compound  space group  system  method  remark  result  expt.
tetragonal BaCoNiAs2  I-4m2, tetragonal  -  PBEsol  -  volume per atom 19.0 Å3/atom  -
monoclinic Ba4SeS3I4  C2, monoclinic  -  HSE06  -  theoretical E_gap 2.23 eV  -
TaH  Cccm  -  LDA  -  ΔEf -0.37 eV/atom  -
chalcopyrite CdGeP2  -  -1% biaxial strain in the (110) plane  HSE06  without LO-TO splitting  highest Γ-point phonon frequency 401 1/cm  -
monoclinic Ag2CO3  -  +1.5% shear strain between [001] and [010]  r2SCAN  -  mean nearest-neighbour (NN) spacing 1.597 angstrom; minimum first-shell distance around C 1.282 angstrom; distance from carbon to the furthest atom in its first coordination sphere 1.296 angstrom  -
antifluorite Rb2O  Fm-3m, cubic  -  SevenNet-l3i5 (machine-learned potential)  -  ΔEf -0.91 eV/atom  formation enthalpy = -339 kJ/mol (298 K)
tetragonal ordered Sr0.5Ca0.5S3  P-4, tetragonal  -  r2SCAN+SOC  -  volume per atom 21.5 Å3/atom  -
trigonal CaInGeH  P3m1, trigonal  -  r2SCAN  -  volume per atom 20.3 Å3/atom  -
CaMnSi2O6  R-3  -  r2SCAN+rVV10  -  average electron effective mass 0.41 mₑ  -
orthorhombic W3ZnCd2Al6  Fmmm, orthorhombic  -  r2SCAN  -  volume per atom 15.7 Å3/atom  -
orthorhombic YTi3  Cmcm, orthorhombic  on the lattice of ScTi3  PBEsol  -  DOS near EF (about ±0.2 eV) 0.927 states/eV per atom  -
hexagonal Hf2GeN  P63/mmc, hexagonal  -  AM05  -  ΔEf -1.22 eV/atom  -
orthorhombic CrMo2Fe6Si3  Immm, orthorhombic  -  SevenNet-0 (machine-learned potential)  doubtful: it relaxed to a cell whose proportions differ from the given one's by over 8%  ΔEf -0.39 eV/atom  -
tetragonal LiCa2PSe  P4/mmm, tetragonal  -4.5% biaxial strain in the (001) plane, other dimensions held  r2SCAN  -  lowest zone-centre optic mode frequency (negative when imaginary) -84.64 1/cm; ⟨ε∞⟩ 6.193; long-wavelength index of refraction (isotropic average) 2.489  -
monoclinic CsMgAs  C2/m, monoclinic  -  TASK  -  average electron effective mass 0.29 mₑ  -
InHCl  Immm  on the lattice of InHBr  PBEsol  without LO-TO splitting  highest Γ-point phonon frequency 4165 1/cm  -
MoC  Cmcm  at 12 GPa  PBEsol  -  DOS near EF (about ±0.2 eV) 0.457 states/eV per atom; Fermi-surface average of vF 6.141 10⁵ m/s  -
orthorhombic SrS3  Aea2, orthorhombic  -  PET-OMAD-S (machine-learned potential)  -  volume per atom 24.0 Å3/atom  -
monoclinic Na3LiBe2S4  Cm, monoclinic  -  PBEsol  -  ΔEf -1.13 eV/atom  -
rhombohedral InAl4PAs4  R3m, rhombohedral  +3% biaxial strain in the (0001) plane  GW (G₀W₀@r2SCAN)  -  theoretical E_gap 1.57 eV  -
trigonal Y2ZrCu3  P-3m1, trigonal  -  HSE06  -  volume per atom 19.9 Å3/atom  -
tetragonal CoAg5  P4/mmm, tetragonal  -  PBEsol  -  lowest zone-centre optic mode frequency (negative when imaginary) 59.58 1/cm  -
monoclinic Mg2Sc2MoWO8  C2/m, monoclinic  -  PBEsol  not the ground state; without LO-TO splitting  highest Γ-point phonon frequency 662 1/cm  -
Sc2TiInN  P4/mmm  -  LDA  -  DOS near EF (about ±0.4 eV) 0.707 states/eV per atom  -